First-principles data

(110) full-Heusler Ni2MnSn surface, 4.2 Å film
functional: DFT (PBEsol)
magnetic moment: 1.10 μB/atom

(100) TiNiGeV surface (Pmn21, No. 31), 6.3 Å film
functional: DFT (PBEsol)
magnetic moment: 0.26 μB/atom

RuCoGeSi (P21, No. 4)
functional: r2SCAN meta-GGA
magnetic moment: 0.25 μB/atom

NbMn (Cmmm), (010) surface, 13.4 Å film
functional: DFT (PBEsol)
magnetic moment: 0.33 μB/atom